Computed values

CH2 adsorbed on Ru(0001) precovered with 1.3 cod per nm², 1.59 nm² cell, cod: 1,5-cyclooctadiene by optB88-vdW//rev-vdW-DF2 (remark: the same calculation in rev-vdW-DF2 missed its lab check on clean surfaces; the clean surface's cell may differ in width) → change in adsorption energy from the clean surface (positive if weaker) 0.04 eV